First-principles data

Calculations on the (100) surface of tetragonal Cu1 Eu1 O1 Se1 [#129] (film thickness 3.9 Å) with HSE06 hybrid DFT yield a density of states within about 0.2 eV of the Fermi energy of 0.365 states/eV per atom, a DOS spin polarization near E$_F$ of 74.22 % and a maximum local spin moment of 6.118 Bohr magnetons.

With HSE06 hybrid DFT, we obtain for the (100) surface of CaFe2SiP [I4mm] (7.7 Å film) (remark: doubtful) a WF of 3.80 eV.

Calculations on orthorhombic scandium telluride Sc$_2$Te$_3$ [#71] with DFT (PBEsol) yield a length of lattice vector a of 4.029 angstrom, a b of 5.770 angstrom and a length of lattice vector c of 12.41 angstrom.

Calculations on the (010) surface of monoclinic intermetallic Ba$_2$AgCu [#11] (film thickness 4.6 Å) with DFT-LDA (remark: doubtful) yield a density of states within about 0.2 eV of the Fermi energy of 0.297 states/eV per atom.

With rVV10, we obtain for trigonal Sb2 Se5 Sn2 [#164] a bulk modulus of 42 GPa.

With LDA+U, we obtain for the (001) surface of monoclinic O8 Pb2 Te1 U1 [#14] (film thickness 7.9 Å) an EA of 3.58 eV.

With HSE06 hybrid DFT, we obtain for the point defect $\mathrm{Zn_{Cu}}$ in orthorhombic Cu2 S3 Si1 [#36] (substitution level 1/12) a calculated widest band gap in the vicinity of the Fermi level of 1.063 eV, a calculated energy gap between occupied and unoccupied states of 0.888 eV, a net spin magnetic moment per cell of 1 Bohr magnetons and a maximum local spin moment of 0.200 Bohr magnetons. Measurements on undoped Cu2 S3 Si1 (phase not stated) find a band gap of 2.56 eV.

Calculations on the (100) surface of tetragonal K1 Li2 Sb1 Se4 [#121] (film thickness 10.5 Å) with GW (G0W0 from r²SCAN) yield a calculated minimum direct band gap of 3.879 eV.

Calculations on the point defect $\mathrm{P_{B}}$ in rhombohedral As1 B1 Ba2 Pd6 [#166] (substitution level 1/4) with HISS yield a density of states within about 0.4 eV of the Fermi energy of 0.339 states/eV per atom.

Calculations on the neutral point defect $\mathrm{Y_{Pd}}$ (13-fold site) in trigonal calcium yttrium palladium boride CaYPd$_8$B$_2$ [#162] (supercell size: 36 atoms) with OFR2 yield a density of states within about 0.4 eV of the Fermi energy of 0.362 states/eV per atom.

Calculations on the (100) surface of NdAuSb2 [P4/nmm] (6.6 Å film) with DFT (PBEsol) yield a total magnetic moment per atom of 0.85 μ_B/atom.

With HLE17, we obtain for the neutral point defect $\mathrm{Li_{i}}$ in monoclinic magnesium scandium hafnium nitride MgSc$_6$HfN$_8$ [#12] (supercell size: 48 atoms) a calculated widest band gap in the vicinity of the Fermi level of 0.674 eV and a calculated energy gap between occupied and unoccupied states of 0.000 eV.

Calculations on tetragonal magnesium aluminum sulfide MgAl$_2$S$_4$ [#121] with HSE06 hybrid DFT yield an E$_f$ of -1.30 eV atom⁻¹.

With HSE06 hybrid DFT, we obtain for a neutral Pd vacancy (site 3 of 5) in Pd7Ag5 [Pmm2] (36-atom cell, Pd-rich) (remark: doubtful: it includes the strain energy of another functional's geometry) an energy of formation of 1.42 eV.

With DFT (PBEsol), we obtain for orthorhombic ordered PbTe$_{0.875}$Se$_{0.125}$ [#42] a mixing energy relative to PbTe and PbSe in the Cmcm structure of 4.863 meV atom⁻¹.

With MACE-MPA-0 (machine-learned potential), we obtain for the (11$\bar{2}$0) surface of trigonal barium iridium palladium oxide BaIrPdO$_6$ [#149] (film thickness 10.5 Å) a surface formation energy of 0.84 J/m^2.

With HSE06 hybrid DFT, we obtain for the (101) surface of tetragonal intermetallic YRh$_2$Zn$_2$ [#127] (film thickness 11.2 Å) a WF of 3.28 eV.

Calculations on a neutral Te vacancy (site 1 of 5) in Pt5S2Se3Te5 [P3m1] (60-atom cell, from the pure elements) with r²SCAN+D3(BJ) yield an energy of formation of 2.15 eV.

Calculations on a sheet of Ga2TeSe [C2/m] (1 layer) with HSE06+D3(BJ) (remark: doubtful: it includes the strain energy of another functional's geometry) yield an E$_f$ of -0.42 eV atom⁻¹.

With DFT (PBEsol), we obtain for the (001) surface of Ca2BN2F [Pnma] (5.0 Å film) an EA of 2.49 eV.

Calculations on the (100) surface of tetragonal intermetallic ZrRuPdGa [#119] (film thickness 6.3 Å) with HSE06 hybrid DFT (remark: doubtful: it includes the strain energy of another functional's geometry) yield a surface formation energy of 2.04 J/m^2.

With rMS-RPBEl, we obtain for monoclinic strontium calcium uranium oxide SrCaU$_2$O$_8$ [#10] (remark: doubtful) an electron effective mass of 4.22 m_0.

Calculations on a sheet of Hf2S3Se [Pm] (3 layers) with HSE06+D3 yield a calculated bandgap of 1.58 eV.

With vdW-DF2, we obtain for rhombohedral intermetallic La$_6$RuIr$_2$Rh [#146] a density of states within about 0.4 eV of the Fermi energy of 0.576 states/eV per atom.